Calculated properties

Crystal  Case  Theory  Remark  Quadrupole coupling C_Q of ⁷¹Ga [MHz]
low-density amorphous InGaZnO₄ (5.24 g/cm³)  Ga atom (bonded to 5 O; 2.90 Å from the defect) at an O vacancy holding two H (charge +2; as one H on metal and a hydroxyl; the missing O was bonded to 2 In and 2 Zn; nearest metals In at 2.0 Å, In at 2.2 Å, Zn at 2.2 Å, Zn at 2.3 Å and Ga at 3.4 Å)  HSE06 on r2SCAN geometries  such values missed their lab check; a learned potential made the glass  -18.1